{"formula": "Ca3GeSe2S2", "sg": "Cm, No. 8", "xc": "G0W0 from r2SCAN (with r2SCAN's spin-orbit coupling added)", "minimum vertical band gap from one-shot GW with spin-orbit coupling [eV]": 1.92, "smallest vertical gap minus band gap by single-shot GW including spin-orbit effects [eV]": 0.00}